Computed values

## hydroxylated (101) surface of α-cristobalite SiO2, 4.9 OH nm⁻², all single silanols, reaction O-Ni(dmap)* + H2O → O-Ni(OH)* + Hdmap (co-reactant's ligand exchange; following O-H* + Ni(dmap)2 → O-Ni(dmap)* + Hdmap; the grafted Ni is bonded to one O of the surface; dmap = 1-dimethylamino-2-propoxo), 1.63 nm² supercell
transition-state theory on rev-vdW-DF2//r2SCAN+rVV10 results
remark: r2SCAN+rVV10 missed its lab check on barriers; a higher saddle may lie on the way; its electronic state is in doubt; the products lie above the transition state; the reference surface isn't in its lowest form; the reference surface relaxed to a lower form
log10 of the rate of crossing the barrier in s⁻¹ (from the gas at 1 Torr, per free site, 100 °C): 2.5
log10 of the rate of crossing the barrier in s⁻¹ (from the gas at 1 Torr, per free site, 200 °C): 2.3
log10 of the rate of crossing the barrier in s⁻¹ (from the gas at 1 Torr, per free site, 300 °C): 2.2
log10 of the rate of crossing the barrier in s⁻¹ (from the gas at 1 Torr, per free site, 400 °C): 2.2

## (111) surface of germanium with every outermost atom terminated by a single hydrogen atom, etch step Br2(g) → Br (on a further Ge) + Br (on a further Ge), with the surface's Ge-Ge and Ge-Ge parted, and Ge-H formed (the first reaction of Br2 near the Ge-Ge back bond of (*Ge)GeBr3), cell area 1.25 nm²
transition-state theory on RPBE//r2SCAN+rVV10 results
remark: r2SCAN+rVV10 missed its lab check on barriers; a lower path may exist; another bond may react more easily
log10 of the rate of crossing the barrier in s⁻¹ (from the gas at 1 Torr, per free site, 25 °C): -15.3
log10 of the rate of crossing the barrier in s⁻¹ (from the gas at 1 Torr, per free site, 250 °C): -8.0
log10 of the rate of crossing the barrier in s⁻¹ (from the gas at 1 Torr, per free site, 600 °C): -3.9